DFT results

Calculations on In2SeS(100) (Pmn21) (slab thickness = 8.2 Å) with GGA-PBEsol yield an ionization potential (IP) of 5.74 eV.
Calculations on SnAl2CdSb4(010) (Cm) (slab thickness = 4.5 Å) with vdW-DF yield an ionization potential (IP) of 4.86 eV.